| Compound | Space group | System | Functional | Mean distance to the nearest neighbour [Å] | Distance between the film's outermost nuclei [Å] | Shortest distance between two atoms [Å] |
|---|---|---|---|---|---|---|
| AgInS2 (silver indium sulfide) | Pmn21 | (100) surface, t_film = 4.1 Å | r2SCAN | 2.398 | 3.086 | 2.374 |
| Pt8Ag | I4/mmm | (100) surface, 15.1 Å film | r2SCAN | 2.693 | 13.62 | 2.666 |
| BaIrRh2In4 | R-3m | (10-10) surface, 5.2 Å film | r2SCAN | 2.731 | 5.872 | 2.594 |
| (001)-oriented CsKO surface | C2/m | t_film = 6.8 Å | PBEsol | 2.595 | 5.985 | 2.555 |
| ScTi2PtN | I4/mcm | (100) surface, 5.7 Å film | r2SCAN | 2.152 | 4.521 | 1.955 |
| Pt2SnBi | Pmmn | (100) surface, 8.4 Å film | r2SCAN | 2.705 | 6.519 | 2.668 |
| (11-20)-oriented CIrV2 surface | R3m | t_film = 4.2 Å | r2SCAN | 2.072 | 2.911 | 1.941 |
| (100)-oriented CoNa3O2 surface | P42/mnm | t_film = 13.9 Å | HSE06 | 2.020 | 13.62 | 1.730 |